We ran DFT-r2SCAN on Y2PtTl (Fm-3m, #225) and found that its formation enthalpy is -0.79 eV atom⁻¹.
When NaPd (P-6m2, #187) is calculated with DFT-r2SCAN, the formation enthalpy is -0.06 eV atom⁻¹.
When SrTiF6 (R-3m, #166) is calculated with DFT-r2SCAN, the formation enthalpy is -3.93 eV atom⁻¹.
When ScTiBe2Si2 (P-3m1, #164) is calculated with DFT-r2SCAN, the formation enthalpy is -0.58 eV atom⁻¹.
We ran r2SCAN+U on CuNi2(PO4)2 (P-1) and found that its formation enthalpy is -1.91 eV atom⁻¹.
We ran DFT-HSE06 on CsBaF3 (Pnma) and found that its formation enthalpy is -3.47 eV atom⁻¹.
When Li4Sn3O8 (C2/m, #12) is calculated with DFT-r2SCAN, the formation enthalpy is -1.94 eV atom⁻¹.
When Ni2RhB (Cmcm, #63) is calculated with DFT-r2SCAN, the formation enthalpy is -0.22 eV atom⁻¹.